Calculated properties

1. a-InGaZnO4 obtained at a quenching rate of 3 K ps⁻¹, Zn atom (neighbours O at 1.97, 2.02, 2.04 and 2.06 Å; nearest metal Zn at 2.80 Å; 4.6 Å from the defect) at an O vacancy (charge +1; the missing O was bonded to 1 Ga and 3 Zn; nearest metals Ga at 1.8 Å, Zn at 2.1 Å, Zn at 2.9 Å, Zn at 3.1 Å and Ga at 3.3 Å): HSE06 on r2SCAN geometries (remark: a learned potential made the glass; it may ionize in a larger cell; this form is never the stable one in HSE06) local s spin magnetization inside the PAW sphere 0.003 electrons, l = 1 projected spin population in the atom's PAW augmentation sphere 0.002 electrons, d contribution to the atomic spin moment inside the PAW sphere 0.001 electrons